{"compound": "α-cristobalite SiO₂(101) at a hydroxyl coverage of 4.9 nm⁻² (one OH per silanol Si)", "system": "reaction Zr-O-H* + ZrCl4 → Zr-O-ZrCl3* + HCl (next cycle's ligand exchange; following O-H* + ZrCl4 → O-ZrCl3* + HCl and then O-ZrCl3* + H2O → O-ZrCl2(OH)* + HCl and then O-ZrCl2(OH)* + H2O → O-ZrCl(OH)2* + HCl and then O-ZrCl(OH)2* + H2O → O-Zr(OH)3* + HCl; the grafted Zr is bonded to one O and one OH of the surface), A_cell = 1.63 nm²", "method": "r2SCAN+rVV10", "remark": "this method missed its lab check on barriers; a lower path may exist", "reaction barrier with respect to the adsorbed initial state [eV]": 1.17, "E(TS) − E(separated reactants) [eV]": -0.81, "reverse energy barrier from the product state before desorption [eV]": 0.02, "overall barrier Eb (biggest climb from any state to a downstream state, up to and including desorption) [eV]": 1.52}
{"compound": "dimer-reconstructed Si(100)-(2×1) surface with each dimer atom capped by one H", "system": "etch step (*Si)2SiBr2 + Br(g) → (*Si)SiBr3 + *Si• (Br• breaking the Si-Si back bond; once the site has reacted with 1 HBr), 1.18 nm² slab cell", "method": "RPBE//r2SCAN+rVV10", "remark": "r2SCAN+rVV10 missed its lab check on barriers; a barrierless path may exist; a structure isn't fully relaxed; its electronic state is in doubt; semilocal DFT tends to lower or remove radicals' barriers; the path was followed in a higher electronic state", "transition-state energy relative to the initial state of the path [eV]": 0.06, "energy barrier for the back reaction [eV]": 0.34, "Ea,overall (largest rise from any state to a later one) [eV]": 0.06}
{"compound": "Ge(110), with one F on each top Ge atom", "system": "etch step F(g) → F (on the site's own Ge), with the surface's Ge-Ge parted (the first reaction of F• near the Ge-Ge back bond of (*Ge)(*GeF)GeF2; once the site has reacted with 1 F2), 1.36 nm² cell", "method": "r2SCAN+rVV10", "remark": "this method missed its lab check on barriers; another bond may react more easily; no saddle was found; semilocal DFT tends to lower or remove radicals' barriers", "transition-state energy relative to the initial state of the path [eV]": 0.00}
{"compound": "NH₂/NH-terminated β-Si₃N₄(0001) (6.0 and 6.0 nm⁻², respectively)", "system": "reaction N-Si(SiCl3)(NH2)2* + NH3 → N-Si(NH2)3* + SiHCl3 (co-reactant's ligand exchange; following N-H* + Si2Cl6 → N-Si(SiCl3)Cl2* + HCl and then N-Si(SiCl3)Cl2* + NH3 → N-Si(SiCl3)Cl(NH2)* + HCl and then N-Si(SiCl3)Cl(NH2)* + NH3 → N-Si(SiCl3)(NH2)2* + HCl; the grafted Si is bonded to one NH of the surface; SiCl3 = trichlorosilyl), A_cell = 1.50 nm²", "method": "RPBE//r2SCAN+rVV10", "remark": "r2SCAN+rVV10 missed its lab check on barriers", "reaction barrier with respect to the adsorbed initial state [eV]": 0.87, "E(TS) − E(separated reactants) [eV]": 0.81, "reverse energy barrier from the product state before desorption [eV]": 0.92, "overall barrier Eb (biggest climb from any state to a downstream state, up to and including desorption) [eV]": 0.87}